Simulation summary

Within r²SCAN with HSE06 band edges, a P dopant on an O site in indium gallium zinc oxide (R3m, No. 160) (3a site, CN = 3 (Ga), d_avg = 1.91 Å) (remark: a lower state may be missing; an unsure finite-size correction; the host's gap may be too narrow; the carriers probably lie mostly on the host's atoms; this method missed its lab check) is found to have a transition level above valence band (+5/+3) of 1.76 eV, a transition level below conduction band (+5/+3) of 1.27 eV, a transition level above valence band (+3/+1) of 1.90 eV and a transition level below conduction band (+3/+1) of 1.12 eV.

acetic acid adsorbed on Ru(0001), with a quarter layer of O in hcp hollows (2×2) (not dissociated, surface concentration 0.99E14 cm-2) was studied in r²SCAN+rVV10, where its net Bader charge on the adsorbate equals 0.04 e and its work function change on adsorption equals -0.92 eV.

Within DFT-r2SCAN, a complex of a C dopant on a Si site and the O self-interstitial in alpha-quartz silicon dioxide (P3221, No. 154) (charge 0, C1 symmetry, local vibrational mode: the 5th highest of 5, in a phonon gap) (remark: may lie within the host's longitudinal optical band) is found to have a share of the mode's kinetic energy (on the defect's C) of 0.05 and a share of the mode's kinetic energy (on an O 1.38 Å from the defect's C, the lower in share of 2 such) of 0.03.

dicobalt hexacarbonyl tert-butylacetylene adsorbed on bare monoclinic HfO2(-111) (not dissociated, surface concentration 0.76E14 cm-2) was studied in r²SCAN+rVV10 (remark: at best metastable, as a reacted form is lower in r2SCAN+rVV10), where its shortest bond from adsorbate O to surface Hf equals 2.20 Å, its shortest bond from adsorbate C to surface O equals 1.32 Å, its largest change in Co-C bond length on adsorption equals 0.138 Å, its largest change in C-O bond length on adsorption equals 0.131 Å and its largest change in Co-Co bond length on adsorption equals 0.025 Å.

Within HISS, a Ta interstitial in diamond cubic silicon (Fd-3m, No. 227) (net spin moment: 3 μB for charge +2, 2 μB for charge +1) (remark: the spin is unsure; from an extrapolated curve; such barriers missed their lab check, and real ones can be far lower) is found to have a classical capture barrier from the configuration-coordinate curves (electron capture at charge +2) of 1.59 eV.

O at the bcc Mo Σ9 (221)[1-10] symmetric tilt GB (1 solute atom per 0.89 nm²) was studied in DFT-PBEsol (remark: only its sign in r2SCAN was checked against measurements), where its Rice-Wang change in the work of separation per solute atom (negative if embrittling) (solute left where the cleavage finds it) equals -0.94 eV.

an O vacancy in the near-interface region of crystalline monoclinic ZrO2(001) on amorphous SiO2 (0.7 Å into the monoclinic ZrO2 from interface 1, total charge +1, reaction: H in the O vacancy → the vacancy + H on a nearby anion) was studied in DFT-r2SCAN (remark: one path at one site in one model; a doubtful saddle; no saddle lies above both ends; not checked against measurements), where its forward barrier equals 2.66 eV and its reverse barrier equals 0.00 eV.

Within DD-r²SCAN, S on Si's site in 4H-SiC (P63mc) (on the quasi-cubic site of Si, net spin 1 μB at charge +1 and 0 μB at charge 0) (remark: the same atoms are lower as another defect; such values missed their lab check) is found to have a vertical emission energy if radiative (electron capture at charge +1) of 0.67 eV, a vertical photoionization energy (electron release from charge 0) of 1.55 eV, a vertical emission energy if radiative (hole capture at charge 0) of 1.95 eV and a vertical photoionization energy (hole release from charge +1) of 2.84 eV.

TaF* + H* → Ta* + HF* on an Si-terminated TaSi2(10-12) slab was studied in r²SCAN+rVV10//rev-vdW-DF2 (remark: this method puts whole depositions too far uphill), where its reaction energy (each species adsorbed separately) equals 2.93 eV.

Within DFT-r2SCAN, a Cd dopant on an Al site in alpha-aluminium oxide (R-3c, No. 167) (global-minimum configuration found for each charge state) (remark: not checked against measurements) is found to have a lowest principal value of the elastic dipole (positive if it expands the crystal) (charge -1, Fermi level at the valence band top) of 10.1 eV, a middle principal value of the elastic dipole (positive if it expands the crystal) (charge -1, Fermi level at the valence band top) of 24.9 eV and a highest principal value of the elastic dipole (positive if it expands the crystal) (charge -1, Fermi level at the valence band top) of 24.9 eV.

polar orthorhombic Hf0.5Zr0.5O2 (space group 29) with cation-site Sc at 12.5% and compensating O vacancies on 3.12% of the O sublattice (zero stress, one Hf14Zr14Sc4O62 special quasirandom structure (SQS)) was studied in r²SCAN+rVV10 (remark: not checked against measurements), where its Hill bulk modulus equals 204 GPa and its Hill shear modulus equals 85 GPa.

B2 ScCu (Pm-3m, No. 221) was studied in TASK (remark: not checked against measurements), where its product ρλ of resistivity and mean free path (constant mean free path) equals 8.96 ×10⁻¹⁶ Ω m².

the gas-phase reaction WBr4 → WBr3 + Br was studied in a collision-limit estimate on PBE0-D3(BJ) (remark: not checked against measurements), where its log10 of an upper bound on the high-pressure rate constant in s⁻¹ (200 °C) equals -17.4, its log10 of an upper bound on the high-pressure rate constant in s⁻¹ (300 °C) equals -11.3 and its log10 of an upper bound on the high-pressure rate constant in s⁻¹ (400 °C) equals -7.1.